First-principles data

crystal & symmetry & case & experiment & method & remark & result \\
\hline
rhombohedral BaHfS$_2$ & R3m, rhombohedral & - & - & PBEsol & - & calculated band gap 0.00 eV \\
triclinic Cs$_2$Fe$_2$As$_2$O$_9$ & P$\bar{1}$, triclinic & - & - & r2SCAN & - & maximum spin magnetic moment on a single atom 3.960 Bohr magnetons \\
monoclinic Si$_3$N$_2$P$_2$ & P2$_1$/m, monoclinic & - & - & PBEsol & - & Hill-averaged shear modulus G$_H$ 60.54 GPa; Hill-averaged Young's modulus 147.8 GPa \\
chalcopyrite AgGaS2 & I-42d & at 2 GPa & AgGaS2 (chalcopyrite, I-42d) at ambient pressure: electronic permittivity = 5.7, refractive index = 2.4 & PBEsol & doubtful & average electronic part of the relative permittivity 7.555; mean long-wavelength refractive index 2.749 \\